Calculated properties

crystal	space group	functional	result
KNbMoO6	Cc, #9	r²SCAN+rVV10	mean atomic volume 16 A^3/atom
chalcopyrite MgSnP2	-	the RPA on the volume (on r²SCAN's orbitals)	volume in the random-phase approximation 24.54 A^3/atom